{"formula": "CaY2Pd", "sg": "P4/mmm", "case": "(110) surface, 10.0 Å film", "xc": "DFT (r2SCAN)", "mean nearest-neighbor separation [Å]": 3.042, "separation of the film's two opposite outermost atomic planes [Å]": 8.053, "shortest interatomic distance d_min [Å]": 2.810}
{"formula": "NbSn2S6", "case": "neutral Vac_Sn defect in a sheet, 36-atom cell", "xc": "DFT (r2SCAN)", "electronic density of states near the Fermi level (within about 0.4 eV) [states/eV per atom]": 0.353}
{"formula": "monoclinic Ag2In2Se3S", "sg": "Pc", "xc": "WC", "remark": "doubtful: it includes the strain energy of another functional's geometry", "E_f [eV atom⁻¹]": -0.37}
{"formula": "monoclinic Ca3Ni2Sn4 (010) surface", "sg": "C2/m", "case": "4.6 Å film", "xc": "DFT (r2SCAN)", "E_vac − EF [eV]": 3.67}
{"formula": "rhombohedral Sr3BiO6", "sg": "R-3", "case": "Sb_Bi defect, 1 in 4", "xc": "DFT (r2SCAN)", "cell length a [Å]": 6.183, "lattice parameter c [Å]": 14.66, "average distance from the dopant site to its 6 nearest neighbors [Å]": 1.991, "change in cell volume per atom [%]": -1.547}
{"formula": "rhombohedral Fe2CoNi2", "sg": "R-3m", "xc": "PBEsol+DMFT", "highest long-lived on-site d-electron moment in the paramagnetic (PM) phase [μ_B]": 1.891, "largest instantaneous d-shell moment m_inst [μ_B]": 2.428}
{"formula": "monoclinic B5As3Sb2 (100) surface", "sg": "C2", "case": "15.7 Å film", "xc": "DFT (r2SCAN)", "γ_surf [J/m2]": 1.68}
{"formula": "monoclinic W2CoNi (010) surface", "sg": "C2/m", "case": "4.2 Å film", "xc": "DFT-PBEsol", "mean nearest-neighbor separation [Å]": 2.434, "separation of the film's two opposite outermost atomic planes [Å]": 2.462, "shortest interatomic distance d_min [Å]": 2.267}
{"formula": "Nb3WMo6", "sg": "P21/m", "case": "(100) surface, 15.0 Å film", "xc": "DFT (r2SCAN)", "mean nearest-neighbor separation [Å]": 2.669, "separation of the film's two opposite outermost atomic planes [Å]": 14.00, "shortest interatomic distance d_min [Å]": 2.430}
{"formula": "cubic CsKNaUCl6", "sg": "F-43m", "xc": "OFR2", "E_f [eV atom⁻¹]": -1.99}
{"formula": "LiNbO3-type NiTiO3", "xc": "TPSSh", "remark": "not the ground state", "calculated widest DOS gap near the Fermi level EF [eV]": 2.718, "calculated E_gap (HOMO-LUMO) [eV]": 2.718, "largest on-site spin moment [μ_B]": 1.638, "experimental value": "NiTiO3 (ilmenite, R-3): ordered moment 2.25 μB (for Ni)"}
{"formula": "monoclinic Rb4Au2O (010) surface", "sg": "C2/m", "case": "8.7 Å film", "xc": "SevenNet-l3i5 (machine-learned potential)", "γ_surf [J/m2]": 0.12}
{"formula": "orthorhombic BaYAgS2Se", "sg": "Cmcm", "case": "Sb_Se defect, 1 in 6", "xc": "hybrid DFT (HSE06)", "remark": "doubtful: it includes the strain energy of another functional's geometry", "substitutional energy [eV]": 3.25}
{"formula": "monoclinic SrMnZrN3 (001) surface", "sg": "P2_1/m", "case": "14.6 Å film", "xc": "vdW-DF2", "total magnetic moment per atom [μ_B/atom]": 0.24}
{"formula": "SrMg3La2", "sg": "P4/mmm", "xc": "DFT (r2SCAN)", "electronic density of states near the Fermi level (within about 0.2 eV) [states/eV per atom]": 0.837}
{"formula": "MnFe3Ni2", "sg": "C2/m", "case": "(001) surface, 10.4 Å film", "xc": "MEAM (force field)", "γ_surf [J/m2]": 2.07}